Calculated properties

Experiment gives unstrained HfO2 (phase not stated) a band gap of 5.8 eV (approximate value). Within HSE06@PBE, tetragonal HfO2 (+0.75% equibiaxial strain in (001)) is found to have a calculated band-gap energy of 6.41 eV.
Within r2SCAN, Ba3ZrTi2O9 (space group #25) (at a pressure of 5 GPa) is found to have a calculated band-gap energy of 2.64 eV.